Within LDA, CdRbCl2Br (space group P4/mmm) is found to have an elastic modulus C33 of 73.71 GPa, an elastic modulus C44 of 9.87 GPa, a Poisson's ratio (Voigt–Reuss–Hill average) of 0.330, a polycrystalline longitudinal sound velocity of 3.831 km/s, an isotropic aggregate V_S of 1.932 km/s and a Debye temperature from elastic constants of 213.3 K.

Within PBEsol, Ru3IrGe4 (space group R3) is found to have a formation energy from the elements of -0.28 eV per atom.